DFT results

| Formula | System | Functional | Remark | σ_surf along the 2.95 Å cell vector (tension-positive convention) [N/m] | Surface stress ⊥ 2.95 Å cell edge (+ tensile, − compressive) [N/m] | Magnitude of the shear component of the surface stress along the 2.95 Å axis [N/m] |
|---|---|---|---|---|---|---|
| free-standing (110)-cut membrane of rutile-structured TiO₂ (P42/mnm) comprising 4 cationic layers | clean surface | r²SCAN+rVV10 | not checked against measurements | 1.64 | 2.19 | 0.01 |